## 2H-CuYO2 (space group P63/mmc)
GW (G0W0 from r2SCAN) results
renormalisation factor Z at the valence-band maximum: 0.69
quasi-particle pole strength at the conduction band bottom: 0.80

## Mg3Na4H10 (space group I4/mmm)
r2SCAN shifted to the HSE06 gap results
ordinary refractive index at 589 nm: 1.80
refractive index for 589 nm light polarised parallel to the c-axis: 1.79

## AuLaSi (space group Immm)
r2SCAN meta-GGA results
ρλ product along the least favorable axis: 45.6 ×10⁻¹⁶ Ω m²

## C14H13BN6ORuS (space group P-1)
r2SCAN+rVV10 results
Vzz at the S nucleus: 13.9 ×10²¹ V/m²
(Vxx − Vyy)/Vzz at the S site: 0.88
modulus of the sulfur nuclear quadrupole coupling e²Qq/h: 23.2 MHz
highest S NQR frequency: 13.0 MHz

## USbTe (space group P4/nmm)
r2SCAN+rVV10 results
reflectance at a wavelength of 450 nm: 38 %
reflectance at a wavelength of 550 nm: 31 %
reflectance at a wavelength of 633 nm: 31 %
reflectance at a wavelength of 650 nm: 33 %

## Mn2(CO3)3 (space group P1)
HSE06 hybrid DFT results
calculated min. direct gap: 2.42 eV

## PrCsP4O12 (space group P21)
r2SCAN meta-GGA results
electron effective mass m*: 0.58 m_0

## Ti6CN (space group P-31c)
r2SCAN meta-GGA results
optical absorption per unit volume of a small spherical particle in water between 400 and 700 nm: 16 μm²/μm³
optical absorption per unit volume of a small spherical particle in water between 700 and 1350 nm: 4.7 μm²/μm³

## Zr5As2Te4 (space group R-3m)
r2SCAN+rVV10 results
⟨q_Bader⟩(Zr): 1.56 e
⟨q_Bader⟩(As): -1.77 e
⟨q_Bader⟩(Te): -1.06 e

## Sn3CaSr (space group Cmcm)
r2SCAN meta-GGA results
imaginary part of the dielectric constant due to interband transitions at 0.5 eV: 22
imaginary part of the dielectric constant due to interband transitions at 0.75 eV: 19
imaginary part of the dielectric constant due to interband transitions at 1 eV: 23
imaginary part of the dielectric constant due to interband transitions at 1.25 eV: 19
imaginary part of the dielectric constant due to interband transitions at 1.5 eV: 22
imaginary part of the dielectric constant due to interband transitions at 2 eV: 13

## C2H4N4S (space group P21/c)
r2SCAN + spin-orbit coupling results
valence-band spin splitting Δv: 0.00 meV
valence-band spin-splitting coefficient α: 0.00 eV Å
conduction band spin-splitting energy: 0.00 meV
spin-splitting coefficient α for conduction electrons: 0.00 eV Å

## Al4PtIrSr2 (space group Amm2)
r2SCAN meta-GGA results
single-crystal elastic constant C11: 127 GPa
single-crystal elastic constant C12: 61.0 GPa
single-crystal elastic constant C13: 36.4 GPa
single-crystal elastic constant C22: 163 GPa
single-crystal elastic constant C23: 21.2 GPa
single-crystal elastic constant C33: 87.9 GPa

## Zn2PtBa6 (space group P21/c)
r2SCAN meta-GGA results
volume magnetization μ0M: 0.002 T
electron spin polarisation at εF: 12 %

## CdI2-type HfTe2
r2SCAN+rVV10 results
ρλ product along the least favorable axis: 464 ×10⁻¹⁶ Ω m²

## Yb5Ir3 (space group P4/ncc), 193Ir Mössbauer spectrum
r2SCAN meta-GGA results
mean isomer shift δ with respect to metallic iridium: 2.36 mm/s

## HfBaSe3 (space group P63/mmc)
r2SCAN+rVV10 results
volume per atom: 28.0 A^3/atom